Simulation summary

Calculations on the second activated complex formed as water breaks the B–O bond of B(OH)₂-OB(OH)₂ (a cluster mimicking B₂O₃) in an aqueous medium (3 further explicit waters, in pure water, associative path; at this point: H transfer) with B3LYP-D4/C-PCM yield a length of the B–O bond to the leaving group of 1.479 angstrom and an absolute value of the imaginary frequency of 577 cm^-1.